| Crystal | Space group | Theory | Shear modulus μ [GPa] | Young's modulus [GPa] | experimental value |
|---|---|---|---|---|---|
| tetragonal Eu$_{2}$BiO$_{2}$ | I4/mmm | r²SCAN | 24 | 60 | - |
| orthorhombic SmAsS | Pnma | r2SCAN+rVV10 | 60 | 147 | - |
| orthorhombic RaBiO$_{2}$I | Cmcm | r2SCAN+rVV10 | 18 | 47 | - |
| orthorhombic La$_{3}$Pd$_{4}$Ge$_{4}$ | Immm | r²SCAN | 32 | 86 | - |
| hexagonal Ni$_{2}$Si | P$\bar{6}$2m | GGA-PBE | 68.5 | 184 | Ni2Si (Pnma): Young's modulus = 160.88 GPa |
| hexagonal CsPt$_{2}$Hg$_{3}$ | P6/mmm | r2SCAN+rVV10 | 22 | 59 | - |
| LuAl3O6 | R3 | r²SCAN | 114 | 289 | - |
| trigonal EuGaGe | P$\bar{3}$m1 | r²SCAN | 45 | 106 | - |
| Ra7SrO8 | P4/mmm | r2SCAN+rVV10 | 33 | 86 | - |
| hexagonal CeIr$_{3}$B$_{2}$ | P6/mmm | r²SCAN | 125 | 323 | - |
| orthorhombic K$_{2}$HgBr$_{4}$ | Pbam | r2SCAN+rVV10 | 9 | 22 | - |
| D019 VCo$_{3}$ | - | GGA-PBE | 138 | 349 | - |
| Ni2NbAl | Fm-3m | GGA-PBE | 53 | 145 | - |
| tetragonal GdZrH$_{4}$ | P4/mmm | r²SCAN | 55 | 140 | - |
| tetragonal BaAg$_{2}$Ge$_{2}$ | I4/mmm | r²SCAN | 35 | 89 | - |
| tetragonal ZrGeAs | P4/nmm | r²SCAN | 66 | 166 | - |
| orthorhombic GdPd | Cmcm | r²SCAN | 23 | 63 | - |
| tetragonal Sr$_{2}$HfS$_{4}$ | I4/mmm | r2SCAN+rVV10 | 34 | 88 | - |
| ZnTi₂B₂ | P6̄m2 | r²SCAN | 41 | 113 | - |
| orthorhombic Tl$_{2}$Ag$_{2}$ICl$_{3}$ | Fmm2 | r2SCAN+rVV10 | 7 | 20 | - |
| tetragonal PbICl | P4/nmm | r2SCAN+rVV10 | 9.5 | 26.2 | - |
| SrNiAs | P-6m2 | r²SCAN | 40 | 101 | - |
| monoclinic GeO$_{2}$ | P2/m | r2SCAN+rVV10 | 44 | 109 | GeO2 (amorphous): Young's modulus = 43 GPa; GeO2 (rutile structure, P42/mnm): shear modulus = 150.8 GPa (298 K, isotropic average) |
| trigonal LiCaCu$_{2}$P$_{2}$ | P$\bar{3}$m1 | r²SCAN | 49.7 | 125 | - |
| BaPr2NiO5 | Immm | r²SCAN | 60 | 155 | - |
| cubic EuIr$_{3}$B | Fd$\bar{3}$m | r²SCAN | 14 | 40 | - |
| monoclinic LiBO$_{2}$ | P2$_{1}$ | r²SCAN | 32 | 82 | - |
| cubic Laves phase PrPt$_{2}$ | - | GGA-PBE | 66.7 | 174 | - |
| hexagonal BaAuSn | P$\bar{6}$m2 | r²SCAN | 15 | 40 | - |
| Li3Cu2Ag4Ga3 | I4/mmm | r²SCAN | 32 | 85 | - |
| hexagonal SrCuBi | P6$_{3}$/mmc | r²SCAN | 32 | 78 | - |
| tetragonal Rb$_{2}$TeO$_{4}$ | I4/mmm | r²SCAN | 38 | 94 | - |